{"compound": "NiO₅Ti₂(001) surface", "space_group": "Cmcm", "system": "4.9-Å-thick slab", "method": "DFT-HSE06", "theoretical energy gap [eV]": 4.35}
{"compound": "MoV₈(100) surface", "space_group": "I4/mmm", "system": "17.9-Å-thick slab", "method": "DFT-HSE06", "theoretical energy gap [eV]": 0.00}
{"compound": "Ge₃Nb₂Ta₃Ti", "space_group": "R3", "method": "MS1", "theoretical energy gap [eV]": 0.00}
{"compound": "P₄Re₃", "space_group": "P1̄", "system": "neutral Re monovacancy (6-fold site), Re-rich limit, 35-atom supercell", "method": "PET-OMat-S (machine-learned potential)", "defect formation energy [eV]": 1.66}
{"compound": "hexagonal tungstic oxide", "space_group": "P6₃/mcm", "system": "F substitutional on O (next to 1 W), 1 of 18 replaced", "method": "SCAN+rVV10", "remark": "doubtful: it includes the strain energy of another functional's geometry", "substitution energy E_sub [eV]": -0.69}
{"compound": "Rb2Ag2CdHgSe4", "space_group": "C222", "method": "sX-LDA", "theoretical energy gap [eV]": 1.03}
{"compound": "N₄TiV₈Zr₃", "space_group": "I4mm", "method": "SG4", "theoretical energy gap [eV]": 0.00}
{"compound": "Br₂NbSe₂", "space_group": "C2/m", "system": "2D slab, thickness 1 layer", "method": "HSE06+BSE", "Eb (lowest direct exciton) [eV]": 1.060, "first bright exciton energy EX [eV]": 1.593}
{"compound": "Mg₅N₈Ta₃", "space_group": "R3̄m", "method": "HISS", "DOS within ~0.4 eV of EF [states/eV per atom]": 0.136}
{"compound": "F₅PdRb₂", "space_group": "P4/mmm", "system": "O substitutional on F (6-fold site), 1 of 20 replaced", "method": "DFT-PBEsol", "substitution energy E_sub [eV]": 1.98}
{"compound": "ilmenite cadmium metastannate", "system": "neutral antisite Cd on the Sn sublattice, 40-atom simulation cell", "method": "r2SCAN+D3(BJ)", "net μ_spin per cell [Bohr magnetons]": 2, "maximum local spin moment [Bohr magnetons]": 0.264}
{"compound": "thallium nickelate(001) surface", "space_group": "Pnma", "system": "5.2-Å-thick slab", "method": "PBEsol+DMFT", "theoretical energy gap [eV]": 0.00}
{"compound": "infinite-layer SrCuO2", "space_group": "P4/mmm", "system": "Ge substituting for Cu, 1 in 8", "method": "r2SCAN+SOC", "remark": "doubtful", "substitution energy E_sub [eV]": -1.19}
{"compound": "Co₂FeNi", "space_group": "P3m1", "system": "Zn substitutional on Co (site 2 of 6), 16.7% Zn-doped", "method": "MS0", "DOS within ~0.4 eV of EF [states/eV per atom]": 0.787, "spin polarisation near the Fermi level [%]": -49.89, "net μ_spin per cell [Bohr magnetons]": 17.71, "maximum local spin moment [Bohr magnetons]": 2.686}
{"compound": "Sr2MnPt7P3", "space_group": "F222", "method": "r2SCAN+rVV10", "DOS within ~0.4 eV of EF [states/eV per atom]": 0.366, "spin polarisation near the Fermi level [%]": 8.38, "maximum local spin moment [Bohr magnetons]": 4.361}
{"compound": "O₄VW(010) surface", "space_group": "Pbcn", "system": "11.0-Å-thick slab", "method": "DFT-r2SCAN", "remark": "not the ground state", "mean nearest-neighbour (NN) spacing [angstrom]": 1.863, "extent of the slab's atomic coordinates along the surface normal [angstrom]": 10.72, "shortest interatomic distance [angstrom]": 1.777}